Simulation summary

GGA-PBE predicts that ScInGaN$_3$ (P3m1) has a ΔE$_f$ of -0.5 eV per atom.

GGA-PBEsol gives wurtzite ZnS (-0.8% (0001) biaxial strain) a strain energy of 1.505 meV atom⁻¹ and a ⟨σ$_∥$⟩ (tension positive) of -1.295 GPa.

PET-OMat-S (machine-learned potential) predicts that T2-MgAl$_2$C$_2$ (P$\bar{3}$m1) (at p = 8 GPa) has a directionally averaged lattice thermal conductivity κ$_L$ at 300 K of 23.95 W m-1 K-1, a κ$_L$ perpendicular to c at 300 K of 25.65 W m-1 K-1, a κ$_L$ along the c axis at 300 K of 20.56 W m-1 K-1 and a directionally averaged lattice thermal conductivity at 300 K without isotope scattering of 24.87 W m-1 K-1.

Experiment gives SnO2 (tetragonal, P42/mnm) at ambient pressure a band gap of 3.54 eV (300 K). GW (G0W0 from PBE) gives rutile SnO$_2$ (P4$_2$/mnm) (at p = 4 GPa) a calculated band gap of 2.5 eV.